Simulation summary

Q: What does r²SCAN give for orthorhombic Sc4InSnN (Cmcm)?
A: The absorption of a small sphere in water (400 to 700 nm) is 16 μm²/μm³ and the absorption of a small sphere in water (700 to 1350 nm) is 4.5 μm²/μm³.